First-principles data

crystal, case, method, remark, ZPE correction to the reaction energy (separated reactants → product) [eV]
(2×1)-reconstructed Si(100) surface with each dimer atom capped by a single H, "etch step (*O)(*Si)(*SiH)SiH + H(g) → (*Si)(*SiH)SiH2 + *O• (H• breaking the Si-O back bond, from the Si side; O inserted in one of its back bonds), in-plane cell area of 1.18 nm²", r²SCAN+rVV10, other bonds change too, 0.13